the study of adsorption in HSE06 (starting from r2SCAN's structures) predicts that Mg2Ti5N4(0001) (#164) has an adsorption energy E_ads of Cl at the HSE06 level of -1.98 eV, an energy of adsorption of OH from the Heyd–Scuseria–Ernzerhof (HSE06) functional of -1.67 eV and a HSE06 adsorption energy of Cl relative to that of OH of -0.30 eV. the study of adsorption in HSE06 (starting from r2SCAN's structures) predicts that a (01-12)-oriented surface of ferric molybdate (Fe2Mo3O12) (#148) (slab: large) has an adsorption energy E_ads of Cl at the HSE06 level of 2.22 eV, an adsorption energy E_ads of F at the HSE06 level of 2.73 eV and a HSE06 adsorption energy difference ΔE_Cl* − ΔE_F* of -0.51 eV. the study of adsorption in HSE06 (starting from r2SCAN's structures) gives the (0001) surface of Mg4Ti3N4 (P-3m1) an adsorption energy E_ads of Cl at the HSE06 level of -2.13 eV, an energy of adsorption of OH from the Heyd–Scuseria–Ernzerhof (HSE06) functional of -2.07 eV and a HSE06 adsorption energy of Cl relative to that of OH of -0.06 eV. the study of adsorption in HSE06 (starting from r2SCAN's structures) predicts that Al16GeSb15(110) (#217) (remark: on one of two sides that nearly tie) has an adsorption energy E_ads of Cl at the HSE06 level of -1.23 eV.